First-principles data

With r²SCAN+rVV10, we obtain for a surface Co atom (bonded to 9 Co, and to Cl of the adsorbate; level with the adsorbate-free surface's top heavy atom; one of 6 alike) beside reacted Si(nPr)Cl3 (split into C3H7ClSi (on Co) and 2 × Cl (on Co)) on Co(0001) (clean surface) (surface concentration Γ = 1.19 nm⁻²) (remark: other products may be lower) a shortest bond length Co-Co of 2.38 Å, a longest bond length Co-Co of 2.53 Å and a bond length Co-Cl (to the adsorbate) of 2.34 Å.